{"formula": "TiBeLa3S7", "sg": "P63", "xc": "r²SCAN", "energy of formation [eV per atom]": -2.08}
{"formula": "ZnMg2Sr2", "sg": "C2/c", "xc": "r²SCAN", "quadrupole coupling size (Mg) [MHz]": 3.10, "highest NQR line (Mg) [MHz]": 0.834, "field gradient Vzz (Zn) [×10²¹ V/m²]": -1.75, "field gradient's asymmetry (Zn)": 0.03, "quadrupole coupling size (Zn) [MHz]": 5.17, "highest NQR line (Zn) [MHz]": 1.55}
{"formula": "Sn3Se2S2", "sg": "C2/m", "xc": "r²SCAN+rVV10 shifted to the HSE06 gap", "refractive index at long wavelengths": 2.95, "electronic permittivity": 8.70, "refractive index at 589 nm": 3.42, "birefringence at long wavelengths": 0.089, "birefringence at 589 nm": 0.154, "onset of direct absorption at 1 per μm [eV]": 1.55}
{"formula": "calcium stannate", "sg": "R-3c", "xc": "r²SCAN", "field gradient Vzz (O) [×10²¹ V/m²]": 8.55, "field gradient's asymmetry (O)": 0.03, "quadrupole coupling size (O) [MHz]": 5.29, "highest NQR line (O) [MHz]": 1.59}
{"formula": "C6H4Ag2AsNO6", "sg": "P21", "xc": "r²SCAN+rVV10 shifted to the HSE06 gap", "refractive index at 589 nm (perpendicular to the bc plane)": 1.94, "refractive index at 589 nm (along b)": 2.04, "refractive index at 589 nm (along c)": 2.06}
{"formula": "Pt2NiCo", "sg": "Pmmm", "xc": "r²SCAN", "states at the Fermi level per eV per atom of its element (Co 3d)": 1.04, "states at the Fermi level per eV per atom of its element (Ni 3d)": 1.33, "states at the Fermi level per eV per atom of its element (Pt 5d)": 0.41}
{"formula": "Sn4GeTe4Se", "sg": "R3m", "xc": "r²SCAN+rVV10", "gap slope with pressure [meV/GPa]": -91.0, "theoretical gap slope with log volume [eV]": 3.19, "theoretical least direct gap slope with log volume [eV]": 3.50, "hydrostatic bulk modulus [GPa]": 35.1}
{"formula": "Al8RhSc2", "sg": "P4/mmm", "xc": "r²SCAN", "electrons per atom (filled shells, Sc 3d)": 2.2, "band centre from the Fermi level (filled shells, Sc 3d) [eV]": -2.13, "electrons per atom (filled shells, Rh 4d)": 8.6, "band centre from the Fermi level (filled shells, Rh 4d) [eV]": -3.64, "electrons per atom (filled shells, Al 3p)": 2.1, "band centre from the Fermi level (filled shells, Al 3p) [eV]": -3.63}
{"formula": "AlIn2RhSc3Ge2", "sg": "Amm2", "xc": "r²SCAN", "field gradient Vzz (Al) [×10²¹ V/m²]": -3.29, "field gradient's asymmetry (Al)": 0.39, "quadrupole coupling size (Al) [MHz]": 11.7, "highest NQR line (Al) [MHz]": 3.41, "field gradient Vzz (Ge) [×10²¹ V/m²]": -6.99, "field gradient's asymmetry (Ge)": 0.34}
{"formula": "GaFeF5", "sg": "C2/m", "xc": "r²SCAN+U shifted to the HSE06 gap", "refractive index at long wavelengths": 1.48, "electronic permittivity": 2.20, "refractive index at 589 nm": 1.49, "birefringence at long wavelengths": 0.011, "birefringence at 589 nm": 0.011, "Abbe number": 72}
{"formula": "Ru2LaCP", "sg": "Cmcm", "xc": "r²SCAN", "bulk modulus [GPa]": 182}
{"formula": "Y3Rh2Ga4", "sg": "C2/m", "xc": "r²SCAN", "width of hyperbolic range [eV]": 0.00, "mean interband ε2 from 800 to 2500 nm": 39}
{"formula": "Ag3Zn4", "sg": "P63/m", "xc": "r²SCAN", "shear modulus [GPa]": 29.7, "Young's modulus [GPa]": 81.4, "Poisson ratio": 0.37, "density [g/cm³]": 9.04, "hydrostatic bulk modulus [GPa]": 104, "universal anisotropy index": 0.20}
{"formula": "ThCr2Si2-type Pd2SrSb2", "sg": "I4/mmm", "xc": "r²SCAN", "interband ε2 (3 eV)": 9.8, "interband ε2 (5 eV)": 6.8}
{"formula": "AlVIr2", "sg": "P4/mmm", "xc": "r²SCAN", "elastic constant (C11) [GPa]": 506, "elastic constant (C12) [GPa]": 91.4, "elastic constant (C13) [GPa]": 195, "elastic constant (C33) [GPa]": 378, "elastic constant (C44) [GPa]": 167, "elastic constant (C66) [GPa]": 118}
{"formula": "GaRuCoTa", "sg": "F-43m", "xc": "r²SCAN", "plasma frequency [eV]": 3.01, "rms Fermi velocity [×10⁵ m/s]": 3.93, "resistivity times mean free path [×10⁻¹⁶ Ω m²]": 22.0}